DFT results

Formula	Symmetry	System	expt.	Method	Remark	Result
RbAgGeF6	P3m1	uniaxial [0001] strain of +1.6%	-	PBE	-	average strain perpendicular to the loading direction -0.243 %
Pb2Mg3As2O2	I4/mmm	-	-	WC	-	elastic modulus C44 40.40 GPa
PbGe4Si7	Cm	-	-	SevenNet-0 (machine-learned potential)	without LO-TO splitting	highest Γ-point phonon frequency 411 cm-1
Ti8CN3	C222	-	-	PBEsol	-	D(E) averaged from about 0.4 eV below to about 0.4 eV above EF 0.504 states/eV per atom
wurtzite SiC	-	wurtzite-type initial configuration	SiC (cubic, beta, F-43m): formation enthalpy = -65.3 kJ/mol (298.15 K)	SCAN	doubtful: it includes the strain energy of another functional's geometry	formation enthalpy -0.33 eV atom⁻¹
Co2Ni3Si10	Immm	uniaxial [010] strain of +1.6%	-	MACE-MPA-0 (machine-learned potential)	-	volume 13.2 Å³ per atom
CdHgZn2S4	P3m1	-	-	PBE+D3	-	electron effective mass 0.12 m₀
Mo3VS2Te6	Pmm2	ε_biax = +1.5% in the (010) plane	-	rev-vdW-DF2	doubtful	ΔE vs. the undeformed cell 4.494 meV per atom